An F atom (bonded to Si of the surface; accepting an H bond from N) of reacted MoF6 (split into F5H2MoN (with NH2 from the slab, with no bond to the surface) and F (on Si)) on β-Si$_{3}$N$_{4}$(0001) slab terminated by 6.0 NH$_{2}$ and 6.0 NH per square nanometer of surface (coverage = 0.67/nm2) was studied in r2SCAN ΔSCF on r2SCAN+rVV10 geometries (remark: not checked against measurements; other products may be lower), where its ΔBE(F 1s) vs. F bonded to Mo in MoF$_{6}$(g) equals -3.41 eV, its ΔBE_initial(F 1s) vs. F bonded to Mo in MoF$_{6}$(g) equals -3.09 eV and its F 1s final-state shift (screening part only) vs. Mo-bonded F in MoF$_{6}$(g) equals -0.32 eV.